gaseous CH2FCF2, name: 1,1,2-trifluoroethyl radical by binary-encounter-Bethe (BEB) theory on G0W0 levels//ωB97X-D3(BJ) (remark: not checked against measurements) → ionization rate constant Kiz for Maxwellian electrons at Te = 2 eV 5.3e-17 m³/s, ionization rate constant Kiz for Maxwellian electrons at Te = 3 eV 5.4e-16 m³/s, ionization rate constant Kiz for Maxwellian electrons at Te = 5 eV 4.7e-15 m³/s, ionization rate constant Kiz for Maxwellian electrons at Te = 10 eV 3.4e-14 m³/s
gaseous AlMe(SH), name: methyl(sulfanyl)aluminium by binary-encounter-Bethe (BEB) theory on G0W0 levels//ωB97X-D3(BJ) (remark: not checked against measurements) → ionization rate constant Kiz for Maxwellian electrons at Te = 2 eV 6.8e-16 m³/s, ionization rate constant Kiz for Maxwellian electrons at Te = 3 eV 4.2e-15 m³/s, ionization rate constant Kiz for Maxwellian electrons at Te = 5 eV 2.2e-14 m³/s, ionization rate constant Kiz for Maxwellian electrons at Te = 10 eV 9.7e-14 m³/s
gaseous AlMe2(iPr-amd), name: (N,N'-diisopropylacetamidinato)dimethylaluminium by binary-encounter-Bethe (BEB) theory on Hartree-Fock orbitals with an ωB97M-V threshold (remark: not checked against measurements) → ionization rate constant Kiz for Maxwellian electrons at Te = 2 eV 8.1e-16 m³/s, ionization rate constant Kiz for Maxwellian electrons at Te = 3 eV 6e-15 m³/s, ionization rate constant Kiz for Maxwellian electrons at Te = 5 eV 3.9e-14 m³/s, ionization rate constant Kiz for Maxwellian electrons at Te = 10 eV 2.1e-13 m³/s
gaseous Bi(vinyl), name: vinylbismuth by binary-encounter-Bethe (BEB) theory on G0W0 levels//ωB97X-D3(BJ) (remark: not checked against measurements) → ionization rate constant Kiz for Maxwellian electrons at Te = 2 eV 9.9e-16 m³/s, ionization rate constant Kiz for Maxwellian electrons at Te = 3 eV 5.5e-15 m³/s, ionization rate constant Kiz for Maxwellian electrons at Te = 5 eV 2.6e-14 m³/s, ionization rate constant Kiz for Maxwellian electrons at Te = 10 eV 1e-13 m³/s